Calculated properties

## Zr3Mg (space group Pmmn, #59)
r2SCAN+SOC results
volume: 22.7 Å^3/atom

## InSbGeTe4 (space group R3m, #160)
DFT (LDA) results
remark: doubtful: it includes the strain energy of another functional's geometry
heat of formation: -0.16 eV per atom

## Ga5PSb4 (space group I-4), neutral Ga-on-P antisite, 40-atom cell, from the pure elements
DFT-PBEsol results
remark: doubtful
formation energy: 1.41 eV

## FeSrBa2O6 (space group I4/m, #87)
DFT-HSE06 results
electronic density of states near the Fermi level (within about 0.2 eV): 0.188 states/eV per atom
spin polarization near the Fermi level: -99.53 %
largest local spin magnetic moment μ_spin: 2.645 μB

## Ru2LaGe2(100) surface (space group I4/mmm, #139), thickness t = 6.4 Å
r2SCAN+SOC results
calculated energy gap: 0.00 eV

## CuPt6Co5, (010) surface slab, approximately 11 Å in thickness, {110}-oriented with respect to the parent tetragonal axes
HISS results
remark: doubtful: the cells may be in different spin or electronic states, so their differences needn't come from the stated change
net spin moment: 1.12 Bohr magnetons per atom

## La2Ni2GeSi (space group P-6m2)
DFT-r2SCAN results
lattice constant a: 4.083 Å
c lattice constant: 8.701 Å

## PdNiPt4Fe8 (space group Amm2, #38)
DFT-r2SCAN results
electronic density of states near the Fermi level (within about 0.4 eV): 0.684 states/eV per atom
spin polarization near the Fermi level: -38.20 %
largest local spin magnetic moment μ_spin: 3.018 μB

## Rb4Au2O (space group P-1)
vdW-DF-cx results
calculated maximum gap around the Fermi energy: 0.623 eV
calculated highest occupied to lowest unoccupied eigenvalue gap: 0.623 eV

## ZnCa4O5 (space group I4, #79)
rigid-ion Morse (force field) results
VRH shear modulus G: 67.44 GPa
E_VRH: 170.1 GPa
elastic stiffness coefficient c11: 242.5 GPa
elastic stiffness coefficient c12: 77.97 GPa
elastic stiffness coefficient c13: 50.12 GPa
elastic stiffness coefficient c33: 230.4 GPa

## BiAl2Pd9 (space group P4/mmm, #123), Cd substitutional on Bi, 1/4 substitution
DFT-r2SCAN results
lattice constant a: 3.979 Å
c lattice constant: 11.64 Å
atomic volume change ΔΩ/Ω_0: -0.291 %

## Ga2Se2S3 (space group Cm, #8)
LC-ωPBE results
remark: doubtful: it includes the strain energy of another functional's geometry
Ga2Se5–Ga2S5 mixing energy (I4/m endmembers as reference): -93.85 meV/atom

## Pt3Pd5 (space group R-3m), neutral Pt-on-Pd antisite (site 1 of 3), 32-atom cell, Pt-rich
DFT-r2SCAN results
formation energy: -0.06 eV

## Cu2UBa2S5 (space group C2/m, #12)
HISS results
remark: doubtful
calculated maximum gap around the Fermi energy: 1.752 eV

## Pt5Rh (space group P4/mmm, #123)
SCAN+rVV10 results
calculated energy gap: 0.00 eV

## InCu4Sb (space group F-43m, #216), neutral In-on-Cu antisite defect, 24 atoms per supercell, pure elements as reference
MACE-MPA-0 (machine-learned potential) results
formation energy: 0.50 eV

## Al3IrHf2 (space group P6_3/mmc, #194)
N12 results
remark: doubtful: it includes the strain energy of another functional's geometry
heat of formation: -0.71 eV per atom

## InAg2Sr2(100) surface (space group P4/mbm, #127), thickness t = 8.1 Å
DFT-PBEsol results
remark: doubtful: this method may have relaxed the cell to another structure than the given one
vacuum work function: 2.59 eV

## CdAs2 (space group I4_122, #98), Ru substitutional on Cd, 1/8 substitution
DFT-r2SCAN results
lattice constant a: 7.997 Å
c lattice constant: 4.647 Å
mean distance between the dopant and its 4 nearest neighbours: 2.490 Å
atomic volume change ΔΩ/Ω_0: -2.601 %

## AlPd6La2(10-10) surface (space group P-3m1, #164), thickness t = 14.9 Å
DFT-HSE06 results
electronic density of states near the Fermi level (within about 0.2 eV): 0.316 states/eV per atom

## CoMnBaP2(100) surface (space group I-4m2, #119), thickness t = 7.6 Å
r2SCAN+rVV10 results
remark: doubtful
calculated energy gap: 0.00 eV

## PdPt2Fe8Mn (space group Pm, #6), neutral vacancy on the Fe sublattice (site 1 of 5), cell size N_atoms = 24
DFT-HSE06 results
remark: not the ground state
electronic density of states near the Fermi level (within about 0.4 eV): 0.352 states/eV per atom
spin polarization near the Fermi level: -46.00 %
net spin magnetisation per cell: 56.61 μB
largest local spin magnetic moment μ_spin: 3.945 μB

## Zr3S3Se2Te (space group P3m1, #156), P substitutional on Se (site 2 of 2), 25% P-doped
DFT (LDA) results
electronic density of states near the Fermi level (within about 0.4 eV): 0.249 states/eV per atom

## HfSe3, neutral vacancy on the Hf sublattice in a sheet, supercell of 32 atoms, under hafnium-rich conditions
SevenNet-0 (machine-learned potential) results
formation energy: 5.06 eV